## monoclinic AlPO4 (space group No. 4)
DFT (PBEsol) results
remark: without LO-TO splitting
highest zone-center phonon frequency: 1242 cm⁻¹

## ZnIn6SiN8 (space group P-42m)
DFT (r2SCAN) results
lowest optical phonon at the zone centre (negative if imaginary): 91.48 cm⁻¹
mean lattice thermal conductivity at 300 K: 34.63 W/(m K)
lattice thermal conductivity across the c axis at 300 K: 34.92 W/(m K)
lattice thermal conductivity along the c axis at 300 K: 34.07 W/(m K)
mean lattice thermal conductivity at 300 K with a single isotope of each element: 35.11 W/(m K)